Computed values

LaLuO3 [P3m1, trigonal], under biaxial strain of +1.2% in the (0001) plane; PBE; lowest optical phonon at the zone centre (negative if imaginary) 93.38 cm⁻¹
Ti [P6/mmm, hexagonal], [11-20] axis strained uniaxially by +1%; GFN1-xTB (tight binding); lowest optical phonon at the zone centre (negative if imaginary) -43.05 cm⁻¹
smithsonite (ZnCO3) [R-3c, rhombohedral]; PBE; lowest optical phonon at the zone centre (negative if imaginary) 139.0 cm⁻¹; mean electronic relative permittivity 3.415; long-wavelength refractive index (mean over directions) 1.848; birefringence (extraordinary less ordinary index) -0.255; vs expt.: refractive index 1.7, size of the birefringence 0.225 (smithsonite, at 589 nm)
InAlPAs [P3m1]; GFN1-xTB (tight binding); lowest optical phonon at the zone centre (negative if imaginary) 16.81 cm⁻¹
AlB3N3P [Pmm2]; PBE+D3(BJ); lowest optical phonon at the zone centre (negative if imaginary) -141.5 cm⁻¹
gray selenium (Se); revPBE+D3; lowest optical phonon at the zone centre (negative if imaginary) 109.1 cm⁻¹
1T-PtSe2, under biaxial strain of -2% in the (0001) plane; optB88-vdW (remark: doubtful: it relaxed to a cell whose proportions differ from the given one's by over 8%); lowest optical phonon at the zone centre (negative if imaginary) 166.7 cm⁻¹
InScNAs [P3m1, trigonal]; PET-OMAD-S (machine-learned potential); lowest optical phonon at the zone centre (negative if imaginary) 70.54 cm⁻¹
Pb2CuIn [P4/mmm]; MACE-MPA-0 (machine-learned potential); lowest optical phonon at the zone centre (negative if imaginary) -43.72 cm⁻¹
InAl2Sb3 [P3m1, trigonal], P = 4.5 GPa; LDA; lowest optical phonon at the zone centre (negative if imaginary) 30.23 cm⁻¹
SrHBr [P4/nmm], on the lattice of SrHI; PBE+D3(BJ); lowest optical phonon at the zone centre (negative if imaginary) 61.09 cm⁻¹; mean electronic relative permittivity 3.522; long-wavelength refractive index (mean over directions) 1.877
Ge7C [P-43m, cubic]; PBEsol; lowest optical phonon at the zone centre (negative if imaginary) 80.02 cm⁻¹
Mg2ZnO3 [P-3m1]; rigid-ion Morse (force field); lowest optical phonon at the zone centre (negative if imaginary) 157.4 cm⁻¹
SrCaSn2O6 [P4/mmm, tetragonal]; SevenNet-l3i5 (machine-learned potential); lowest optical phonon at the zone centre (negative if imaginary) -127.9 cm⁻¹
V3InO6 [R3]; PET-OMat-S (machine-learned potential); lowest optical phonon at the zone centre (negative if imaginary) 156.4 cm⁻¹
L12 Au3Ni, P = 6 GPa; EAM (force field); lowest optical phonon at the zone centre (negative if imaginary) 89.49 cm⁻¹